Calculated properties

clean (111) surface of copper, HfCl4 adsorbed on a full inhibitor layer of benzotriazole (bound by benzotriazole → C6H4N3* + ½ H2; 4.7 per nm²), 1.48 nm² cell by r2SCAN+rVV10 (remark: not checked against measurements) → E_ads of the molecule (negative = bound) -0.34 eV